Computed values

amorphous In-Ga-Zn-O (In:Ga:Zn = 3:1:1), O atom (bonded to 2 In and 1 Zn; to 3 In and 1 Zn without the defect; 3.02 Å from the defect) at an O vacancy holding one H (charge -1; as H on metal; the missing O was bonded to 3 In and 1 Ga; nearest metals Ga at 1.7 Å, In at 2.4 Å, In at 2.6 Å, In at 2.9 Å and In at 3.4 Å) by DFT (r2SCAN) (remark: not checked against measurements; a learned potential made the glass; it may ionize in a larger cell; metals trap two of the electrons, and in HSE06 such forms are almost never as stable as charge +1; includes a lasting rearrangement of the glass; without the cell's charged background, about 0.2 eV higher per unit of positive charge; with the core hole its sign may differ) => initial-state ΔBE(O 1s) vs. the O mean in the defect-free film -0.30 eV, defect-induced initial-state shift in the O 1s binding energy of the same atom -0.51 eV